[DFT (LDA)] NiAs-type AlAs (No. 194), +2% equibiaxial strain in (0001): D(E) averaged from about 0.2 eV below to about 0.2 eV above EF = 0.179 states/eV per atom, ⟨vF⟩ = 7.334 10⁵ m/s, energy relative to the unstrained structure = 5.776 meV per atom, direction-averaged in-plane stress σip (positive for tension) = 2.953 GPa
[DFT (LDA)] eta-AuSn4 (No. 68): D(E) averaged from about 0.2 eV below to about 0.2 eV above EF = 0.436 states/eV per atom
[DFT (LDA)] Mn3AlTe6 (Pm), at 3 GPa: D(E) averaged from about 0.2 eV below to about 0.2 eV above EF = 0.555 states/eV per atom, spin polarisation in the vicinity of the Fermi level = -27.63 %, maximum local spin moment = 3.118 Bohr magnetons
[HSE06+D3(BJ)] HfNbPtS6 (No. 156), -4.5% equibiaxial strain in (0001): D(E) averaged from about 0.2 eV below to about 0.2 eV above EF = 0.168 states/eV per atom
[DFT (LDA)] PdNiSn (No. 129): D(E) averaged from about 0.2 eV below to about 0.2 eV above EF = 0.248 states/eV per atom
[DFT (LDA)] TiTaCo4Ni2 (No. 25): D(E) averaged from about 0.2 eV below to about 0.2 eV above EF = 1.030 states/eV per atom, maximum local spin moment = 0.000 Bohr magnetons
[HISS] Mg4Sn3 (No. 71), external pressure of 1 GPa: D(E) averaged from about 0.2 eV below to about 0.2 eV above EF = 0.298 states/eV per atom
[DFT (r2SCAN)] Y3SiN (No. 63), (001) biaxial strain, ε∥ = +1%, ε⊥ = 0: D(E) averaged from about 0.2 eV below to about 0.2 eV above EF = 0.804 states/eV per atom, energy relative to the unstrained structure = 2.497 meV per atom, direction-averaged in-plane stress σip (positive for tension) = 1.964 GPa
[DFT (LDA)] Y3PdIn5 (No. 189), uniaxial strain ε = +1.5% along [1-100]: D(E) averaged from about 0.2 eV below to about 0.2 eV above EF = 0.346 states/eV per atom
[MS-PBEl] CSi4 (No. 44), +4.5% equibiaxial strain in (001) (remark: doubtful: the k-mesh, or the interpolation on it, may be too coarse): D(E) averaged from about 0.2 eV below to about 0.2 eV above EF = 0.034 states/eV per atom
[vdW-DF3-opt2] MoSnS2Se2 (No. 12): D(E) averaged from about 0.2 eV below to about 0.2 eV above EF = 0.482 states/eV per atom
[r²SCAN+rVV10] MoCr4In (No. 216), in the MoCr4Al lattice: D(E) averaged from about 0.2 eV below to about 0.2 eV above EF = 0.562 states/eV per atom